Within r2SCAN-D4//ωB97X-D3(BJ), gaseous RuF(OH)⁺ (quartet, cation of: fluoro(hydroxo)ruthenium) (remark: a ground state's spin is unsure) is found to have an electronic energy of the doublet relative to the quartet of 0.38 eV and an electronic energy of the sextet relative to the quartet of 0.20 eV. a (110) superlattice of perovskite SrTiO3 and BaZrO3 (1 and 1 cation planes in turn, stress-free, space group Fmm2, pseudocubic axes a ≤ b) was studied in DFT-LDA (remark: not checked against measurements; omits the quantum motion that keeps real SrTiO3 non-polar), where its mean polar displacement of Ti along a equals 0.000 Å, its mean polar displacement of Ti along b equals 0.000 Å and its mean polar displacement of Ti along c equals 0.216 Å. Within harmonic transition-state theory on r2SCAN+rVV10//rev-vdW-DF2, Al(CH3CH(CH2)CH3)3F* → Al(CH3CH(CH2)CH3)2F* + CH3CH(CH2)CH3* on the Al/Rh-terminated RhAl(110) surface (remark: the same calculation in rev-vdW-DF2 missed its lab check on barriers) is found to have a log10 of the forward rate constant in s⁻¹ (200 °C) of 5.0, a log10 of the forward rate constant in s⁻¹ (300 °C) of 6.5, a log10 of the forward rate constant in s⁻¹ (400 °C) of 7.5 and a log10 of the backward rate constant in s⁻¹ (300 °C, per site at unit coverages) of 0.4. the dissociation of adsorbed W(C2H5)F5 into adsorbed W(C2H4)F5 and H on W(110) was studied in harmonic transition-state theory on r2SCAN+rVV10//rev-vdW-DF2 (remark: the same calculation in rev-vdW-DF2 missed its lab check on barriers; a bond is so stretched that an adsorbate may be little more than its pieces; only an estimate, as no saddle converged; a reactant or product has no intact minimum), where its log10 of the backward rate constant in s⁻¹ (300 °C, per site at unit coverages) equals -0.3. Fe_B in cubic boron arsenide (F-43m) (charge state q = 0, spin S = 1/2) was studied in HSE06 (partly with r2SCAN force constants) + T-matrix and Boltzmann transport (remark: the same calculation in r2SCAN missed its lab check; leaves out scattering by the defect's spin or reorientation; rough, as it's largely extrapolated to long waves; rough, as its spin state depends on the k-points), where its lattice thermal conductivity at 300 K (1e21 defects/cm³) equals 11.9 W/(m K). Within DD-RSH-CAM, Y_Si in HfSiO4 (hafnium orthosilicate) (I4_1/amd) (remark: the carriers may be the host's own; a charge may not be stable; this method missed its lab check) is found to have a transition level above valence band (+3/+2) of 1.20 eV and a transition level below conduction band (+3/+2) of 7.66 eV. Within ωB97M-V/SMD//B3LYP-D4, the second intermediate in Al–Sb bond cleavage of Al(OH)2(H2O)-SbH2 (AlSb cluster model) by HF in water (3 further explicit waters, etchant at 1 mol/L, a path on which the metal first binds the new group; at this point: with the bond broken and a new group other than water on the metal) is found to have a Al-Sb Wiberg bond order (bond to the leaving group) of 0.04, an intrinsic atomic orbital charge on the central Al of 1.65 e, an intrinsic atomic orbital charge on the leaving Sb of -0.48 e and a Al-F Wiberg bond order (new bond) of 0.58. the gas-phase dissociative electron attachment e⁻ + RhMe(CO)4 → Rh(CO)4 + CH3⁻ was studied in PBE0-D3(BJ)//ωB97X-D3(BJ) (remark: not checked against measurements), where its thermochemical threshold energy at 0 K equals 1.98 eV. an isolated Cu⁰–Rb⁰ atom pair (lowest-energy state found, with respect to the isolated atoms) was studied in scalar-relativistic r2SCAN (remark: not checked against measurements), where its interaction energy (0.25 Å apart) equals 10884.3 eV, its interaction energy (0.3 Å apart) equals 7110.1 eV, its interaction energy (0.35 Å apart) equals 4715.1 eV, its interaction energy (0.4 Å apart) equals 3278.0 eV, its interaction energy (0.45 Å apart) equals 2354.5 eV and its interaction energy (0.5 Å apart) equals 1715.0 eV. Within r2SCAN meta-GGA, H_i-C_i in cubic diamond (carbon) (charge -1, Cs symmetry, local vibrational mode: the 2nd highest of 7 found about its light atoms) is found to have a share of the mode's kinetic energy (on a C 1.31 Å from the defect's C) of 0.53, a share of the mode's kinetic energy (on the defect's C) of 0.35, a share of the mode's kinetic energy (on the defect's H) of 0.10, a share of the mode's kinetic energy (on a nearby C) of 0.02 and an angle of the motion from a ⟨100⟩ direction (for the defect's C) of 4 degrees. Within r2SCAN meta-GGA, Ge_Si in ZrSi2 (zirconium disilicide) (Cmcm) (4c Si position, closest atom Si at 2.39 Å) (remark: not checked against measurements) is found to have a formation energy relative to that of Ge's most stable site (extreme Zr-rich limit, where a native defect costs no energy) of 0.09 eV, a formation energy relative to that of Ge's most stable site (extreme Si-rich limit, where a native defect costs no energy) of 0.09 eV and a formation energy relative to that of Ge's most stable site (chemical potentials midway between their two extremes) of 0.09 eV. ScNi2Si2 (I4/mmm) was studied in DFT (PBEsol) (remark: not checked against measurements), where its Fermi surface area summed over both spins equals 34.1 Å⁻², its mean Fermi velocity equals 4.65 ×10⁵ m/s and its density of states at the Fermi level equals 0.708 states/(eV atom). Within r2SCAN+rVV10, the reaction H* + H* → H2(g) (recombinative desorption) at an adatom and the nearest rest atom (Ge-H and Ge-H) on otherwise clean silicon(111)-2×2 with adatoms (1.54 nm² surface cell) (remark: not checked against measurements; includes a rearrangement after desorption) is found to have a desorption energy of the gaseous product of -0.29 eV. GeH2 adsorbed on the clean Cu(111) surface (molecular adsorbate, areal density 1.14 nm⁻²) was studied in rev-vdW-DF2 (remark: at best metastable, as a reacted form is lower in r2SCAN+rVV10), where its shortest bond from adsorbate Ge to surface Cu equals 2.44 Å. Within ωB97X-D3(BJ), the gas-phase abstraction ScCl3 + SiCl3 → ScCl2 + SiCl4 is found to have a Sc-Cl distance (reacting bond in the first reactant) of 2.27 Å, a Sc-Cl Mayer bond order (reacting bond in the first reactant) of 1.09 and a Hirshfeld charge on the Sc in the first reactant of 0.70 e. Within rev-vdW-DF2, the band of the symmetric Si-Cl stretch of Cl bonded to Si (mixed with the skeletal bend at SiH bonded to C and two Cl; one mode per cell) at the reacting site after the step SiH2Cl2(g) → SiHCl2* + H* (at the two atoms of one dimer (bare Si and bare C)) on (2×1) reconstruction of clean Si(001) (cell area 2.4 nm²) (remark: not checked against measurements; the product may have lower forms) is found to have an infrared intensity (per cell, field normal to the surface) of 14 km/mol. Within r2SCAN+rVV10, the reaction As-As + H2O → As-OH + H-As of one molecule with one As-As bond in amorphous As2Se3 (at one 2.57 Å bond picked for a low transition state and for a low product, with the attacked As bonded to 2 Se and 1 As, and the leaving As to 2 Se and 1 As at angles of 97° and 98° to the bond, at the transition state) (remark: a learned potential made the glass; a higher saddle may lie on the way) is found to have an imaginary wavenumber with the rest of the glass held still of 356 cm-1, a distance from the attacked As to the leaving As of 4.38 Å, a distance from the attacked As to the molecule's O of 2.01 Å, a distance from the molecule's O to the transferred H of 1.17 Å and a distance from the leaving As to the transferred H of 1.86 Å. The etch step (*O)3Si(OH) + HF(g) + HF(g) → (*O)3SiF + HF(g) + H2O(g) (HF replacing OH, with a second HF as the proton's relay) on α-quartz SiO2(10-10) with 7.6 vicinal silanols per nm² (1.31 nm² surface cell) was studied in transition-state theory on HSE06-D3(BJ)//r2SCAN+rVV10 with a ωB97M-V cluster correction (remark: r2SCAN+rVV10 missed its lab check on barriers; the products lie above the transition state), where its log10 of the rate constant of crossing the barrier in s⁻¹ (from the adsorbed state, 25 °C) equals -5.6, its log10 of the rate constant of crossing the barrier in s⁻¹ (from the adsorbed state, 250 °C) equals 1.9 and its log10 of the rate constant of crossing the barrier in s⁻¹ (from the adsorbed state, 600 °C) equals 5.9. V_O in a-In-Ga-Zn-O (In:Ga:Zn = 1:3:6) (S2 (154-atom structural model)) was studied in r2SCAN meta-GGA (remark: a learned potential made the glass; not checked against measurements; corrected for the glass's own relaxation), where its long-range migration barrier from the deepest site (charge +2) equals 1.76 eV. Within scalar-relativistic ωB97M-V, an isolated Mg⁰–K⁰ atom pair (lowest-energy state found, with respect to the isolated atoms) (remark: not checked against measurements) is found to have an interaction energy (0.4 Å apart) of 1096.0 eV, an interaction energy (0.45 Å apart) of 802.3 eV, an interaction energy (0.5 Å apart) of 591.5 eV, an interaction energy (0.6 Å apart) of 341.6 eV, an interaction energy (0.7 Å apart) of 213.6 eV and an interaction energy (0.8 Å apart) of 143.5 eV. V_C in 4H-silicon carbide (P6_3mc) (k configuration on the C sublattice, M(q = 0) = 0 μ_B, M(q = -1) = 1 μ_B) was studied in r2SCAN meta-GGA (remark: one charge is never the lowest (negative U)), where its mass-weighted displacement ΔQ between the charge states (0/-1) equals 2.48 amu^½ Å and its largest displacement of an atom between the charge states (0/-1) equals 0.29 Å. Within r2SCAN-D4/SMD//B3LYP-D4, aqueous In-P scission with HCl as the etching species (In(OH)2(H2O)-PH2 cluster for InP) (with 3 extra waters treated explicitly, 1 mol L⁻¹ preassembled etchant, metal first coordinates the incoming group) (remark: this method missed its lab check; includes the metal's uptake of water; the metal may hold too few waters) is found to have a Gibbs energy of the product complex relative to the separated reactants (25 °C) of -38.8 kJ/mol. the gas-phase dissociative electron attachment e⁻ + pyrrolidine → C4H8N (SMILES [CH]1CCCN1) + H⁻ was studied in B2GP-PLYP-D3(BJ)//ωB97X-D3(BJ) (remark: not checked against measurements), where its thermochemical threshold energy at 0 K equals 3.21 eV. the Σ3 (110) twist grain boundary in L12 Al3Sc was studied in LAK + Landauer transport (remark: the same calculation in r2SCAN missed its lab check on pure metals' clean boundaries), where its specific resistance equals 2.23 fΩ m², its mean electron reflection probability equals 56.0 % and its Landauer conductance per area equals 0.2508 ×10¹⁵ S/m². Within r2SCAN+rVV10, a shorted capacitor of tetragonal (P4mm) PbTiO3 (001) between SrO-ended SrRuO3(001) electrodes (13 cation planes thick, ending in TiO2, cubic perovskite SrRuO3 strained to fit the film, abrupt single-domain model) (remark: not checked against measurements) is found to have a lower principal strain of the electrode to fit the film (positive if tensile) of -1.0 % and a higher principal strain of the electrode to fit the film (positive if tensile) of -1.0 %. An In atom (bonded to 5 O; 2.72 Å from the defect) at interstitial H (charge -1; as H on metal; nearest metals In at 1.9 Å, In at 2.0 Å, In at 2.7 Å, In at 2.9 Å and In at 3.4 Å) in amorphous In-Zn oxide (In:Zn = 5:1) was studied in HSE06 on r2SCAN geometries (remark: such values missed their lab check, which had only other elements; a learned potential made the glass; usually not the lowest form at this charge; includes a lasting rearrangement of the glass), where its quadrupole coupling C_Q of ¹¹⁵In equals -258 MHz. An O atom (bonded to 2 Ga and 1 Zn; 2.59 Å from the defect) at interstitial H (charge -1; as H on metal; nearest metals Ga at 1.6 Å, Ga at 2.4 Å, In at 2.4 Å, Zn at 2.5 Å and Zn at 3.2 Å) in amorphous In-Ga-Zn oxide (In:Ga:Zn = 1:1:2) was studied in LAK on r2SCAN geometries (remark: such values missed their lab check; a learned potential made the glass; usually not the lowest form at this charge), where its quadrupole coupling C_Q of ¹⁷O equals 6.58 MHz. The reaction OH(surface) + HCl(g) → Cl(surface) + H2O(g) on hydroxylated MgO(111) with 3.3 of its 13.1 bridging OH groups per nm² replaced by Cl (0.92 nm² surface cell) was studied in RPBE//r2SCAN+rVV10 (remark: not checked against measurements), where its mean reaction energy (from zero up to this coverage) equals -0.10 eV and its mean reaction energy (from 1.1 per nm² up to this coverage) equals -0.01 eV. Within one-shot HSE06 on r2SCAN+rVV10 orbitals and geometries, a vacuum-separated HfO2 (100) slab containing 8 cation layers and constructed from the monoclinic structure (space group P21/c) (bare surfaces) (remark: not checked against measurements; the k-mesh can miss a band edge) is found to have an ionisation energy (mean of both faces) of 8.30 eV, an electron affinity (mean of both faces) of 2.92 eV and a computed band gap (counting any surface states) of 5.38 eV. Within r2SCAN-D4//ωB97X-D3(BJ), the gas-phase dissociative electron attachment e⁻ + SnH2(C2H4) → SnH(C2H4) + H⁻ (remark: not checked against measurements) is found to have a thermochemical threshold energy at 0 K of 1.79 eV. Within r2SCAN on HSE06 geometries, C_N in h-boron nitride (at the measured lattice, charge 0, spin 1/2, about D3h symmetry, nucleus: B with 3 N at 1.45 Å, 3.32 Å from the atom with the most spin, mean of 2 alike) (remark: in a test radical the isotropic part was over 25% off the all-electron value) is found to have an isotropic ¹¹B hyperfine coupling a of 0.48 MHz and an axial ¹¹B hyperfine coupling b (A∥ = a + 2b) of 0.54 MHz. heavily As-doped 4H-SiC (P6_3mc) with 6.25% substitution on the Si sublattice (3.0×10²¹ cm⁻³) (periodically repeated neutral dopants, k site coordinated by 4 C, r2SCAN lattice constants of the pristine host, site symmetry 3m, no SOC) was studied in LAK on r2SCAN geometries (remark: the same calculation in HSE06 missed its lab check; another form is close in energy, and other methods may prefer it), where its optical effective mass of the electrons equals 0.533 m_e and its unscreened plasma energy equals 2.80 eV.